{"compound": "the reaction IrCl(CO)3* → IrCl(CO)2* + CO* on Ir(111) precovered with 7.8 Si per nm²", "system": "1.03 nm² cell", "method": "rev-vdW-DF2", "remark": "this method missed its lab check on clean surfaces' barriers; the barrier may be far too high, as the path may not begin at the reactant's lowest pose; only an estimate, as no saddle converged", "E_a,app (from the gas-phase reactant) [eV]": -1.84, "transition-state destabilization relative to the clean surface, both energies referenced to the gas (positive = less stable) [eV]": 1.47}
{"compound": "low quartz (SiO2)", "system": "defect pair of B substituting for Si and Na at an interstitial site, charge +1, spin 1/2, about C1 symmetry, nucleus: B with 3 O at 1.35 to 1.39 Å, part of the defect, 2.57 Å from the atom with the most spin", "method": "r2SCAN on HSE06 geometries", "remark": "not fully relaxed", "nuclear quadrupole coupling constant of ¹¹B [MHz]": 3.39, "net spin within the atom's Voronoi cell [electrons]": -0.002}
{"compound": "Mg_Ga + H near the interface of amorphous HfO2 on amorphous InGaZnO4", "system": "3.1 angstroms inside the InGaZnO4 (amorphous) from interface 1", "method": "r2SCAN", "remark": "one site in one model; one charge is only metastable; the glass itself may hold the carrier; the same calculation in HSE06 missed its lab check", "(+1/0) charge transition level above the a-InGaZnO4 VBM [eV]": -0.45}
{"compound": "gaseous Mo(CH3CH2O)Cl4", "method": "ωB97X-D3(BJ)", "total dipole moment [D]": 4.99}
{"compound": "WF6 on α-Al2O3(0001) chlorinated to 5.1 terminal Cl per nm², with 5.1 bridging OH per nm²", "system": "molecular adsorbate, areal density 0.73 nm⁻²", "method": "r2SCAN+rVV10", "remark": "at best metastable, as a reacted form is lower in r2SCAN+rVV10", "deformation energy of the surface [eV]": 0.16, "adsorbate distortion energy [eV]": 0.02, "interaction term of the adsorption energy, with adsorbate and surface in their deformed geometries [eV]": -0.44, "E_ads,nl (nonlocal dispersion part of the adsorption energy) [eV]": -0.27}
{"compound": "clean Ge(001)-2×1", "system": "reaction SiH2Br2(g) → SiH2Br* + Br* (dissociative adsorption; the two halves go to facing atoms of two dimer rows) at whichever two nearby dimer atoms give the lowest path (bare Ge and bare Ge), 2.56 nm² cell", "method": "r2SCAN+rVV10", "new Si-Ge bond length in the product [Å]": 2.39, "new Br-Ge bond length in the product [Å]": 2.38}
{"compound": "diamond cubic Si", "space_group": "Fd-3m", "system": "Au on Si's site next to interstitial Cr, charge 0, spin 3/2, about C3v symmetry", "method": "PBEsol on HSE06 geometries", "remark": "may be spin-contaminated; sensitive to the k-mesh", "N↑ − N↓ summed over all Au atoms [electrons]": -0.09, "N↑ − N↓ summed over all Cr atoms [electrons]": 2.65, "N↑ − N↓ summed over all Si atoms [electrons]": 0.44}
{"compound": "SiO2/Si(110)", "system": "Si vacancy (charge -2; 8.6 Å into the Si from the interface; nearest its centre are Si at 1.1 Å, Si at 2.1 Å and Si at 2.1 Å) in a stack", "method": "PBEsol on HSE06 geometries", "remark": "atoms' shifts narrowly missed their lab check; one small model of the interface", "defect-induced ΔE_B(Si 2p) (initial state, averaged over 2 atoms 3.6 Å from the defect center, lower of 2 distinct values there) [eV]": -0.36, "defect-induced Si 2p core-level binding energy shift (initial-state approximation, single atom at 3.6 Å from the defect centre, higher-valued of 2 groups there) [eV]": -0.31, "initial-state contribution to the defect-induced Si 2p binding-energy shift ΔE_B, averaged over 2 atoms at a distance of 3.8 Å from the defect center [eV]": -0.59, "initial-state contribution to the defect-induced Si 2p binding-energy shift ΔE_B, averaged over 4 atoms at a distance of 3.9 Å from the defect center [eV]": -0.61, "initial-state Si 2p XPS shift produced by the defect at a single atomic site 4.4 Å from its center [eV]": -0.44}
{"compound": "gas-phase proton-transfer reaction W(NH2)Br4 + NH3 → W(NH2)2Br3 + HBr", "method": "ωB97M-V//ωB97X-D3(BJ)", "remark": "this method missed its lab check on transition metals' reaction enthalpies; strong spin-orbit coupling is left out", "ΔH_r(T = 298 K) [kJ mol⁻¹]": 9.1, "molar Gibbs energy change on reaction at 100 °C and a pressure of 1 bar [kJ mol⁻¹]": 11.9, "molar Gibbs energy change on reaction at 200 °C and a pressure of 1 bar [kJ mol⁻¹]": 12.0, "molar Gibbs energy change on reaction at 300 °C and a pressure of 1 bar [kJ mol⁻¹]": 12.0, "molar Gibbs energy change on reaction at 400 °C and a pressure of 1 bar [kJ mol⁻¹]": 11.7}
{"compound": "non-crystalline In–Ga–Zn oxide with [In]:[Ga]:[Zn] = 3:2:1", "system": "O atom (neighbours Ga at 1.88 Å (which has 4 O), Ga at 1.93 Å (4 O), In at 2.13 Å (6 O); 1.45 Å from the defect) at an O vacancy (charge +2; the missing O was bonded to 1 In and 2 Ga; nearest metals Ga at 1.7 Å, In at 2.3 Å, Ga at 2.9 Å, Ga at 3.0 Å and In at 3.5 Å)", "method": "LAK on r2SCAN geometries", "remark": "such values missed their lab check; a learned potential made the glass", "nuclear quadrupole coupling constant C_Q of ¹⁷O [MHz]": 5.93, "quadrupole asymmetry parameter η": 0.58}
{"compound": "bare NiSi (010) substrate (Pnma axes, b < a, c)", "system": "Ti atom (bonded to 4 I, and to 3 Si and 4 Ni of the surface) of intact adsorbed TiI4, adsorbate coverage of 0.89 per nm²", "method": "r2SCAN ΔSCF on r2SCAN+rVV10 geometries", "remark": "not checked against measurements; the thin slab distorts; the surface is metastable, as it has a lower form; partly dissociated, with a bond stretched by over 18%; at best metastable, as a reacted form is lower; less sure for a transition metal in a compound", "core-level Ti 2p3/2 binding-energy shift (relative to Ti bonded to 4 I in gaseous titanium tetraiodide, after adding the adsorbate-free surface's work function) [eV]": -3.92, "initial-state part of the Ti 2p3/2 shift (relative to Ti bonded to 4 I in gaseous titanium tetraiodide, after adding the adsorbate-free surface's work function) [eV]": -1.14, "final-state (screening) part of the Ti 2p3/2 shift (relative to Ti bonded to 4 I in gaseous titanium tetraiodide, after adding the adsorbate-free surface's work function) [eV]": -2.78}
{"compound": "dissociation of adsorbed H2O into adsorbed OH and H on Cl-precovered Mo(110) (5.3 Cl atoms per nm²)", "system": "cell cross-section 1.12 nm^2", "method": "r2SCAN+rVV10//rev-vdW-DF2", "remark": "the same calculation in rev-vdW-DF2 missed its lab check on clean surfaces' barriers; any barrier to entering the layer is left out", "E_a,app (from the gas-phase reactant) [eV]": 0.07}
{"compound": "clean W(110) surface after addition of 1.2 O/nm²", "system": "recoil ejection of WO from the surface, outward-normal kick to the whole WO group incl. shared ligands, 10 W-W and 2 O-W bonds to the surface, W 1.16 Å below the highest atom, 0.85 nm² cell, 0 K, single trajectory at 11.56 eV recoil, departing fragment = kicked atoms plus ligands still attached, minus any that broke away", "method": "r2SCAN molecular dynamics", "greatest force pulling the departing fragment back [eV/Å]": 4.88, "rise of the leaving fragment at the point of greatest force pulling it back [Å]": 1.55}
{"compound": "reaction [Pd(C3H4N2)(H2O)3]²⁺ + C3H4N2 ⇌ [Pd(C3H4N2)2(H2O)2]²⁺ + H2O in aqueous solution", "system": "ligand, in any protonation state: pyrazole", "method": "LC-ωPBE-D3(BJ)/SMD//B3LYP-D4 with no outer waters", "remark": "the same calculation in ωB97M-V/SMD missed its lab check; the method's mean absolute error on like measurements is 10.4 log units", "binding constant expressed as log10 K at 25 °C": 10.6}
{"compound": "V_N–F complex near the Si(001)/Si3N4 interface", "system": "2.1 angstroms inside the Si3N4 (amorphous) from interface 1", "method": "r2SCAN", "remark": "one site in one model; includes a wider rearrangement of the stack; not checked against measurements", "E_b(F) at constant q = -1 (vs. free F atom, E_b > 0 means bound) [eV]": 6.73}
{"compound": "clean β-Si3N4(0001) surface", "system": "C atom (bonded to H, 2 C and Hf) of intact adsorbed HfCp(NMe2)3, adsorbate coverage of 0.67 per nm²", "method": "r2SCAN ΔSCF on r2SCAN+rVV10 geometries", "remark": "its lab check passed, but had no case like this; the surface is metastable, as it has a lower form; partly dissociated, with a bond stretched by over 18%; at best metastable, as a reacted form is lower; less sure, as electrons probably drifted into a level that the hole pulls down", "binding energy E_b of the carbon 1s level with respect to the vacuum level of the surface without adsorbates (calibrated to one measured line) [eV]": 289.77}
{"compound": "zinc-blende GaAs", "space_group": "F-43m", "system": "As on Ga's site next to Te on As's site, charge 0, spin 1/2, about C3v symmetry, nucleus: Te with 3 Ga at 2.63 Å, part of the defect, 3.43 Å from the atom with the most spin", "method": "HSE06", "remark": "the isotropic part lacks core polarization; in a test radical the isotropic part was over 25% off the all-electron value", "¹²⁵Te isotropic hyperfine coupling constant A_iso [MHz]": -44.4, "anisotropic ¹²⁵Te hyperfine constant b (A∥ = a + 2b) [MHz]": -12.8}
{"compound": "Zn-doped InAlP2 (P-4m2, 6.25% of Al sites substituted, 6.8×10²⁰ cm⁻³)", "system": "ordered alloy, neutral dopants in a periodic supercell, undoped r2SCAN lattice parameters, without SOC", "method": "r2SCAN", "remark": "not checked against measurements", "Fermi level position below the valence band maximum [eV]": 0.193, "distance of the Fermi level below the bottom of the conduction band [eV]": 2.098}
{"compound": "wurtzite GaN", "system": "defect pair of Mg substituting for Ga and Zn substituting for Ga, total magnetization (μB): 1 for q = -1, 0 for q = -2", "method": "HSE06", "remark": "the pair isn't bound at some charges; such barriers missed their lab check, and real ones can be far lower", "classical e⁻ capture barrier (CCD curve crossing, q_initial = -1) [eV]": 0.94, "Marcus electron-capture barrier, q = -1 [eV]": 1.61, "activation barrier for capture of a hole at charge -2, Marcus model [eV]": 0.17}
{"compound": "the reaction Ru(dmbd)(CO)3* → Ru(CH3C(CH)C(CH2)CH3)(CO)3* + H* on Ru(10-15) precovered with 5.9 CO per nm²", "system": "1.69 nm² cell, dmbd: 2,3-dimethylbutadiene", "method": "harmonic transition-state theory on rev-vdW-DF2", "remark": "this method missed its lab check on clean surfaces' barriers; may be too fast, as any rise to the separated fragments isn't counted", "lg(k_fwd/s⁻¹) at 200 °C": 7.1, "lg(k_fwd/s⁻¹) at 300 °C": 8.3, "lg(k_fwd/s⁻¹) at 400 °C": 9.1}
{"compound": "lone N adatom on an octahedrally coordinated (1T) PtS2 monolayer", "method": "r2SCAN+rVV10", "remark": "not checked against measurements; the adatom is metastable, as it's lower once it enters or rearranges the surface", "E_ads (vs. isolated atom, negative = bound) [eV]": -2.171}
{"compound": "clean RuO2(110) surface", "system": "ordered monolayer of the amine C8H19N (R-NH2 → RNH2*, R = octyl), 2.55 molecules per square nanometre, with 1 in the computational cell", "method": "optB88-vdW on rev-vdW-DF2 geometries", "remark": "this kind of calculation missed its lab check; r2SCAN+rVV10's magnetism here may be an artefact; such changes were mostly too negative; noisy by about 0.05 eV; without spin, though the layer may be magnetic", "Φ_coated − Φ_uncoated [eV]": -1.77}
{"compound": "zinc-blende GaP", "space_group": "F-43m", "system": "O on P's site next to Zn on Ga's site, charge -1, spin 1/2, about Cs symmetry, nucleus: P with 4 Ga at 2.36 to 2.37 Å, 6.0 Å from the atom with the most spin, mean of 2 alike", "method": "HSE06", "remark": "this charge is never the stable one; the isotropic part lacks core polarization", "isotropic ³¹P hyperfine coupling constant [MHz]": 67.8, "³¹P dipolar HFC A_dip (A∥ = A_iso + 2A_dip) [MHz]": 5.07}
{"compound": "aqueous [La(C10H12N2O8)(H2O)3]⁻", "system": "roughly capped square antiprismatic, singlet, ligand bound by 2 amine N and 4 carboxyl O; ligand, in any protonation state: ethylenediaminetetraacetate", "method": "ωB97M-V/SMD//B3LYP-D4 with no outer waters", "E_HOMO [eV]": -9.442, "LUMO level (possibly a diffuse orbital) [eV]": 0.564, "implicit solvation energy [kJ mol⁻¹]": -379.3, "electric dipole moment with respect to the center of mass [D]": 5.28}
{"compound": "reaction SiH3Cl* → SiH3* + Cl* on Si-terminated IrSi(011) (axes b < a < c) precovered with 4.4 PF3 per nm²", "system": "cell cross-section 1.57 nm^2", "method": "rev-vdW-DF2", "remark": "not checked against measurements; an adsorbed state may be short-lived", "reaction energy with each species adsorbed separately [eV]": -0.60}
{"compound": "pristine (-111) facet of m-ZrO2", "system": "N atom (bonded to 2 C and Si) of intact adsorbed SiH2(NEt2)2, adsorbate coverage of 0.75 per nm²", "method": "r2SCAN on r2SCAN+rVV10 geometries", "ground-state QTAIM charge of N [e]": -1.54, "Bader charge of N with the core hole (hole charge included) [e]": -1.32, "Bader electrons gained by the adsorbate upon core-hole creation (overestimates the charge transfer)": 0.16}
{"compound": "bulk ZnTe (F-43m) in which 1.56% of the zinc sites are occupied by lithium (impurity density 2.8×10²⁰ cm⁻³)", "system": "neutral dopants in a periodic supercell, lattice constants fixed at the undoped r2SCAN+rVV10 values, without SOC", "method": "LAK on r2SCAN geometries", "remark": "not checked against measurements", "band velocity at E_F normalised to the undoped value after correction for band folding by the dopant array": 0.97, "band-unfolding weight on the Fermi surface [%]": 97, "relative Li weight in the band's Fermi-surface states [%]": 0.3, "Fermi-surface band character from the original atom on the dopant site, before substitution [%]": 0.3}
{"compound": "gaseous ZrI3", "system": "name: zirconium triiodide", "method": "G0W0@ωB97X-D3(BJ)//ωB97X-D3(BJ)", "remark": "not checked against measurements", "binding energy of occupied level 1, counted from the highest, with levels of like energy grouped [eV]": 7.9, "binding energy of occupied level 2, counted from the highest, with levels of like energy grouped [eV]": 9.9, "binding energy of occupied level 3, counted from the highest, with levels of like energy grouped [eV]": 10.4, "binding energy of occupied level 4, counted from the highest, with levels of like energy grouped [eV]": 11.2, "binding energy of occupied level 5, counted from the highest, with levels of like energy grouped [eV]": 11.8, "binding energy of occupied level 6, counted from the highest, with levels of like energy grouped [eV]": 20.9}
{"compound": "Mo2C", "space_group": "Pbcn", "system": "Ge substituting for C", "method": "PBEsol on r2SCAN geometries", "remark": "not checked against measurements", "Ge impurity formation energy, referenced to bulk Ge and diamond [eV]": 4.34}
{"compound": "monoclinic HfO2", "space_group": "P21/c", "system": "Nb on Hf's site next to interstitial N, charge +1, spin 1/2, about C1 symmetry, nucleus: Nb with 7 O at 1.98 to 2.29 Å and 1 N at 2.09 Å, part of the defect, 2.09 Å from the atom with the most spin", "method": "HSE06", "remark": "transition-metal guests' couplings missed their lab check; this charge is never the stable one", "principal component of A(⁹³Nb) with the smallest absolute value [MHz]": -21.0, "intermediate-magnitude ⁹³Nb A-tensor eigenvalue [MHz]": -26.5, "largest-magnitude principal value of the ⁹³Nb hyperfine tensor [MHz]": -30.1, "core-polarization contribution to the ⁹³Nb isotropic hyperfine coupling constant [MHz]": 1.42}
{"compound": "organosilicate glass (SiCOH) with CH3/Si = 1 (Si22C22O33H66 model)", "system": "reaction Si-CH3 + HBr → Si-Br + CH4 of one molecule with one Si-CH3 bond, TS for breaking one 1.84 Å Si-C bond singled out for low TS energy, attacked Si center bearing 3 O and 1 C, outgoing C attached to 3 H and 1 Si with its other bonds 111°, 111° and 112° from the one that breaks", "method": "r2SCAN+rVV10", "remark": "the glass is a bond-switching model", "imaginary frequency (rest of the glass fixed) [cm^-1]": 86, "distance between the attacked Si and the leaving C [Å]": 2.32, "Si–Br_mol distance at the attacked Si [Å]": 2.94, "distance between the Br of the molecule and the transferred H [Å]": 2.21, "distance between the leaving-group carbon and the transferring hydrogen [Å]": 1.16}
{"compound": "TiAl", "space_group": "P4/mmm", "system": "Cl trapped at a vacancy of Ti, 4 Ti and 4 Al neighbouring Cl, after migration of one Al from its own sublattice to that of Ti, energy to create the vacancy included, Cl supplied by Cl2 gas, Ti removed to a pure Ti reservoir", "method": "r2SCAN", "remark": "not checked against measurements; run without spin, though r2SCAN would give the crystal moments", "dissolution energy neglecting zero-point vibrations [eV]": 1.57, "dissolution energy including zero-point vibrational energy [eV]": 1.59}